otherwise hydrogen-covered silicon (001)-(2×1) surface, reaction SbH3(g) → SbH2* + H* (dissociative adsorption) at the two atoms of one dimer (bare Ge and bare Ge), A = 2.36 nm² per surface cell by r2SCAN+rVV10 -> transition-state interatomic distance of the Sb–Ge bond made in the reaction 3.15 Å, transition-state interatomic distance of the H–Ge bond made in the reaction 1.67 Å, R(Sb-H) in the transition-state geometry, bond broken 2.00 Å, lower bound on the imaginary vibrational wavenumber of the transition state 93 cm^-1
otherwise hydrogen-covered germanium (001)-(2×1) surface, reaction SbH3(g) → SbH2* + H* (dissociative adsorption) at the two atoms of one dimer (bare Ge and bare Ge), A = 2.56 nm² per surface cell by r2SCAN+rVV10 -> transition-state interatomic distance of the Sb–Ge bond made in the reaction 3.15 Å, transition-state interatomic distance of the H–Ge bond made in the reaction 1.67 Å, R(Sb-H) in the transition-state geometry, bond broken 2.02 Å, lower bound on the imaginary vibrational wavenumber of the transition state 143 cm^-1